{"compound": "clean rutile TiO₂ (110) surface", "system": "ordered monolayer of the thiol C6HF5S (R-SH → RS* + H*, R = pentafluorophenyl, H* on a surface anion), 2.09 molecules per nm², 2 per cell", "method": "rev-vdW-DF2", "remark": "sensitive to the slab's thickness", "average number of bonds to the surface [per molecule]": 1.5, "mean molecule–substrate sulfur–titanium bond distance [Å]": 2.42, "F(molecule)–Ti(surface) bond length [Å]": 2.45}
{"compound": "uncoated NiAl(110) substrate", "system": "ordered monolayer of the amine C6H7N (R-NH2 → RNH2*, R = phenyl), 3.46 molecules per nm², 2 per cell", "method": "rev-vdW-DF2", "average number of bonds to the surface [per molecule]": 1, "mean molecule–substrate nitrogen–aluminum bond distance [Å]": 2.21}